Simulation summary

Task: estimate the r2SCAN on HSE06 geometries result for a Hf vacancy defect in HZO (space group Pc) (polar orthorhombic phase, Hf and Zr in alternate (001) planes, charge -1, spin 1/2, about C1 symmetry, nucleus: Zr with 7 O at 2.02 to 2.42 Å, 2.42 Å from the atom with the most spin) (remark: the state is in doubt).
Answer: quadrupole coupling eQVzz/h of ⁹¹Zr -52.2 MHz and net spin on the atom (in its Voronoi cell) 0.000 electrons

Q: What does r²SCAN give for layered-hexagonal AlN with zero layer buckling imposed (film constrained in plane to the (0001) net of the wurtzite phase, equibiaxial strain +1%) (remark: not checked against measurements)?
A: The energy relative to the wurtzite film is 363.1 meV per formula unit.

Q: What does a collision-limit estimate on PBE0-D3(BJ) give for the gas-phase reaction ScCp2(NCO) → ScCp2 + NCO (remark: not checked against measurements)?
A: The log10 of an upper bound on the high-pressure rate constant in s⁻¹ (200 °C) is -34.1, the log10 of an upper bound on the high-pressure rate constant in s⁻¹ (300 °C) is -24.9 and the log10 of an upper bound on the high-pressure rate constant in s⁻¹ (400 °C) is -18.4.

Q: What does HSE give for a Co substitutional on Ga in IGZO (space group P2/m) (Ga and Zn ordered in rows, charge +1, spin 3/2, about Cs symmetry, nucleus: Ga with 5 O at 1.86 to 2.14 Å, 3.32 Å from the atom with the most spin, mean of 2 alike) (remark: the ground state is unsure)?
A: The net spin on the atom (in its Voronoi cell) is 0.005 electrons, the net s spin on the atom (in its PAW sphere) is 0.001 electrons, the net p spin on the atom (in its PAW sphere) is 0.003 electrons and the net d spin on the atom (in its PAW sphere) is 0.003 electrons.

Task: estimate the HSE06 on r2SCAN geometries result for an In atom (bonded to 6 O; to 5 O without the defect; 3.30 Å from the defect) at interstitial H (charge -1; as H on metal; nearest metals Zn at 1.9 Å, In at 1.9 Å, In at 2.1 Å, In at 3.2 Å and In at 3.3 Å) in amorphous phase of In-Ga-Zn-O with 2:2:1 cation stoichiometry (remark: such values missed their lab check, which had only other elements; a learned potential made the glass; usually not the lowest form at this charge).
Answer: quadrupole coupling C_Q of ¹¹⁵In -170 MHz

Task: estimate the r²SCAN result for wurtzite-type GaN with magnesium substituted on 16.7% and zirconium on 16.7% of the cation sites ((0001) film, biaxial strain ε = -2%, one quasi-random cation arrangement in a Ga32Mg8Zr8N48 cell) (remark: not checked against measurements).
Answer: longitudinal sound speed along c at open circuit 7.38 km/s

Q: What does LDA give for Ca-doped tetragonal (P42/nmc) ZrO2 with Ca on 3.12% of cation sites and compensating vacancies on 1.56% of O sites (Zr31CaO63 SQS supercell, one configuration, matched to the polar phase's (111) plane at -3% biaxial strain, own lowest-energy orientation) (remark: not checked against measurements; the tetragonal cell is distorted, and is tetragonal only on average)?
A: The theoretical band gap (counting any defect levels) is 3.90 eV.

Task: estimate the RPBE + defect scattering theory result for an Al vacancy defect in Al5Mo (space group R-3c) (18e sublattice of Al) (remark: not checked against measurements; may not be converged with the cell's size).
Answer: residual resistivity in the dilute limit (averaged over directions) 11.5 μΩ cm per at.%

Task: estimate the PBEsol on HSE06 geometries result for the B self-interstitial in c-boron nitride (charge +2, spin 1/2, about C3v symmetry, nucleus: N with 4 B at 1.57 Å, 2.26 Å from the atom with the most spin) (remark: this charge is never the stable one).
Answer: isotropic ¹⁴N hyperfine coupling a 19.6 MHz, axial ¹⁴N hyperfine coupling b (A∥ = a + 2b) 0.46 MHz, quadrupole coupling eQVzz/h of ¹⁴N -0.29 MHz and net spin on the atom (in its Voronoi cell) 0.013 electrons

Task: estimate the HSE06 on r2SCAN geometries result for an O atom (bonded to 1 In and 3 Zn at 1.92 to 2.18 Å) in amorphous phase of In-Ga-Zn-O with 2:1:3 cation stoichiometry (quenched structure 2, no defects) (remark: such values missed their lab check; a learned potential made the glass; the sign means little, as η is near 1).
Answer: quadrupole coupling C_Q of ¹⁷O 3.21 MHz

Task: estimate the r2SCAN+rVV10 result for TiO2 (anatase, 8 f.u.) with 2 of the Ti sites occupied by La and 1 of the O sites vacant (lowest in energy of the arrangements tried, cell shape and volume relaxed, space group P1) (remark: not checked against measurements; the anatase cell is probably only metastable; the anatase cell is partly reconstructed).
Answer: mean bond length of Ti 1.880 Å, effective coordination number of Ti 4.7, mean bond length of La 2.434 Å and effective coordination number of La 6.3

Task: estimate the r2SCAN+rVV10 result for (Ga, Cl) co-doped anatase TiO2 (1 Ga_Ti + 1 Cl_O in 16 f.u.) (lowest in energy of the arrangements tried, cell shape and volume relaxed, space group P1) (remark: not checked against measurements).
Answer: effective coordination number of Ga 4.3, largest displacement of Ga from its ideal site 0.43 Å, largest displacement of O from its ideal site 0.38 Å and largest displacement of Cl from its ideal site 0.60 Å

Task: estimate the r2SCAN + Kubo-Greenwood on PBEsol geometries result for aluminum atoms randomly occupying calcium lattice sites in Al2Ca (space group Fd-3m) (concentration 18% on the calcium sublattice, 5.9 per 100 sites overall, frozen ions, orientationally averaged) (remark: not checked against measurements).
Answer: residual resistivity 32.5 μΩ cm and residual resistivity per defect concentration 5.5 μΩ cm per % of sites

Task: estimate the one-shot HSE06 on r2SCAN+rVV10 orbitals and geometries result for an isolated slab with 4 metal-atom layers built from bulk P21/c HfO2 in the (100) orientation (unpassivated) (remark: not checked against measurements; the k-mesh can miss a band edge).
Answer: ionisation energy (mean of both faces) 8.31 eV, electron affinity (mean of both faces) 2.92 eV and theoretical band gap (counting any surface states) 5.38 eV

Q: What does rev-vdW-DF2 give for inward transport of nitrogen atoms at the (110)-oriented tantalum surface (N areal density 1.6 nm⁻², initial state: most stable surface site, final state: most stable subsurface site no deeper than 2.15 Å)?
A: The overall barrier (without zero-point energy) is 1.43 eV, the zero-point correction to the barrier is -0.02 eV and the rate prefactor (300 °C) is 6.3e+12 s⁻¹.

Q: What does HISS give for complex of one oxygen vacancy and 2 hydrogen atoms near the a-HfO2/a-In3GaZn2O8 interface (0.1 Å into the a-HfO2 from interface 1) (remark: one site in one model; a lower structure may be missing; the passivant doesn't stay bonded at the defect; a nearby site is lower; a lower state of another sort isn't counted; not checked against measurements)?
A: The passivation reaction energy (negative if exothermic) exchanging atoms with H2 molecules (Fermi level at mid-gap of amorphous In3GaZn2O8) is -3.06 eV.

Q: What does LAK on r2SCAN geometries give for an O atom (bonded to 1 In, 1 Ga and 2 Zn at 1.86 to 2.31 Å) in amorphous phase of In-Ga-Zn-O with 1:1:2 cation stoichiometry (quenched structure 5, no defects) (remark: such values missed their lab check; a learned potential made the glass)?
A: The quadrupole coupling C_Q of ¹⁷O is 3.02 MHz.

Q: What does transition-state theory on rev-vdW-DF2//r2SCAN+rVV10 give for the etch step (*O)3Si(SH) + H2O(g) → (*O)2Si(OH)(SH) + *OH (H2O breaking the Si-O back bond) on OH-terminated SiO2(101) (α-cristobalite, single silanols, 4.9 OH nm⁻²) (simulation box with 1.63 nm² in-plane area) (remark: r2SCAN+rVV10 missed its lab check on barriers)?
A: The log10 of the rate of crossing the barrier in s⁻¹ (from the gas at 1 Torr, per free site, 25 °C) is -18.5, the log10 of the rate of crossing the barrier in s⁻¹ (from the gas at 1 Torr, per free site, 250 °C) is -9.9, the log10 of the rate of crossing the barrier in s⁻¹ (from the gas at 1 Torr, per free site, 600 °C) is -5.2, the log10 of the rate constant of crossing the barrier in s⁻¹ (from the adsorbed state, 25 °C) is -16.3, the log10 of the rate constant of crossing the barrier in s⁻¹ (from the adsorbed state, 250 °C) is -4.5 and the log10 of the rate constant of crossing the barrier in s⁻¹ (from the adsorbed state, 600 °C) is 1.8.

Task: estimate the RPBE//rev-vdW-DF2 result for the reaction Ru(Me-amd)2(CO)2(g) + 7/2 CH3OH(g) → Ru(s) + 11/2 CO(g) + 2 N2(g) + 8 CH4(g) (Me-amd: N,N'-dimethylacetamidinate) (remark: this method missed its lab check, putting depositions too far uphill).
Answer: electronic reaction energy -1.58 eV, reaction free energy with each gas at 1 bar (200 °C) -9.79 eV, reaction free energy with each gas at 1 bar (300 °C) -11.28 eV and reaction free energy with each gas at 1 bar (400 °C) -12.75 eV

Q: What does ωB97M-V//ωB97X-D3(BJ) give for gaseous PCl2(SH) (name: dichloro(sulfanyl)phosphine)?
A: The S 3p share of the orbital emptied by vertical ionization is 34 %, the Cl 3p share of the orbital emptied by vertical ionization is 27 %, the P 3p share of the orbital emptied by vertical ionization is 24 %, the P 3s share of the orbital emptied by vertical ionization is 13 % and the root-mean-square radius of the orbital emptied by vertical ionization is 2.0 Å.

Task: estimate the RPBE + transition-state theory with a kT/h prefactor result for a C DB (C3≡C•, central C on a top-layer Si site) near the SiO2/4H-SiC interface (polar faces, model 4) (0.9 Å into the 4H-SiC from interface 1, the Si face, (0001), of 4H-SiC against SiO2, total charge 0, reaction: among the atoms of C• + NH3, a step that breaks Si-N and forms C-N) (remark: one path at one site in one model; a more direct path may be much lower; not checked against measurements).
Answer: log10 of the forward rate per second (at 125 °C) 7.7 and log10 of the forward rate per second (at 400 °C) 10.1

Task: estimate the DD-PBE0 on r2SCAN geometries result for an extra Na atom in amorphous La2Si2O7 (charge +1, mean over cells) (remark: not checked against measurements; a learned potential made the glass).
Answer: barrier to migrate 10 Å from its lowest site 1.89 eV

Q: What does HSE06 on r2SCAN+rVV10 geometries give for P21/c HfO2 with 37.5% of the cations replaced by Sn (zero stress, one Hf20Sn12O64 special quasirandom structure (SQS)) (remark: not checked against measurements; the monoclinic phase is strongly distorted)?
A: The theoretical band gap (counting any defect levels) is 4.90 eV.

Q: What does r2SCAN+SOC give for Cd3In (space group Pm-3m) (r2SCAN structure) (remark: the lattice has imaginary phonons at 295 K in one or more functionals)?
A: The product ρλ of resistivity and mean free path (constant mean free path) is 8.66 ×10⁻¹⁶ Ω m².